Calculated properties

Sc6InN7 (scandium indium nitride) (Immm), -1.5% uniaxial strain along [010] by GGA-PBE -> average electron effective mass 0.27 m_0
Al4Ga3As7 (aluminum gallium arsenide) (R3m), +1.5% shear strain between [1-100] and [0001] by DFT-LDA -> average electron effective mass 0.05 m_0
SrPbTi2O6 (strontium lead titanium oxide) (P4/mmm), -3% uniaxial strain along [001], other dimensions held by GGA-PBE -> average electron effective mass 0.65 m_0
SiGeN2O (P21), -1% biaxial strain in the (100) plane by GGA-PBEsol -> average electron effective mass 0.42 m_0
Sc3InAl2N6 (Cm), -0.75% biaxial strain in the (001) plane by GGA-PBE -> average electron effective mass 0.49 m_0
BeZn3S4 (beryllium zinc sulfide) (P3m1), +1% biaxial strain in the (11-20) plane by r²SCAN -> average electron effective mass 0.23 m_0
ZrHf3S6Se2 (Pm), +4.5% biaxial strain in the (001) plane by optB86b-vdW -> average electron effective mass 0.63 m_0
LiRbSO (P3m1) by PBE+SOC -> average electron effective mass 0.92 m_0